DFT results

HSE06 gives BaCaPF [#129] a theoretical density of 3.637 g/cm3, a nearest-neighbor distance averaged over all atoms of 2.760 Å, a unit-cell parameter a of 4.664 Å, a c lattice constant of 9.545 Å and an average distance from the P site to its 4 nearest neighbors of 2.840 Å.
B3LYP gives CuC2N3 [Cmcm] (-2% biaxial strain in the (001) plane) a theoretical band-gap energy of 4.09 eV.
HISS predicts that Pd3Ge [I4/mcm] has a theoretical band-gap energy of 0.00 eV.
r²SCAN+D3(BJ) gives ScAlB₄ [#191] ((2+2) SL) a density of states N(E) averaged over approximately E_F ± 0.4 eV of 0.174 states/eV per atom.
HSE06+D3(BJ) predicts that NaGaSTe [#164] has a theoretical band-gap energy of 0.00 eV.
N12 predicts that BeHgS2 [Cm] has an effective mass of electrons of 0.23 mₑ.
PET-OMAD-S (machine-learned potential) gives Mg₂ScSn [#123] a lowest zone-center optical phonon frequency (negative if imaginary) of 145.5 cm^-1.
r²SCAN predicts that SrLaYAg [#99] (in the unit cell of CaLaYAg) (remark: doubtful) has an average Fermi velocity of 2.700 10⁵ m/s.
r²SCAN gives alpha-quartz GeO₂ [#152] (applied [11̄00]–[112̄0] shear of +4.5%) an E_strain of 1.672 meV/atom and a tangential stress of 0.880 GPa.
optB86b-vdW predicts that La2S2Se [Immm] has a theoretical min. direct gap of 2.223 eV.
r²SCAN gives V₂CN [#187] a density of states N(E) averaged over approximately E_F ± 0.2 eV of 0.549 states/eV per atom and an average Fermi velocity of 4.200 10⁵ m/s.
GGA-PBEsol gives GeSiO₄ [#65] (under biaxial strain of -1% in the (001) plane) (remark: without LO-TO splitting) a highest phonon wavenumber at q = 0 (without LO–TO splitting) of 892 cm^-1.
r²SCAN+D3(BJ) predicts that CsBaSb [#129] has a theoretical min. direct gap of 1.375 eV.
HSE06+BSE predicts that SnGeTi₂O₆ [#6] has an exciton binding energy (lowest direct state) of 0.638 eV, a first bright exciton energy E_X of 2.884 eV and an index of refraction at 589 nm (excitons included) of 2.483.
WC predicts that LiSc₂TaO₆ [#146] (under biaxial strain of +1.5% in the (0001) plane) has an E_strain of 4.915 meV/atom and a mean in-plane stress σ_∥ (positive = tensile) of 4.595 GPa.
r²SCAN gives MgAgF₄ [#140] a theoretical band-gap energy of 0.00 eV.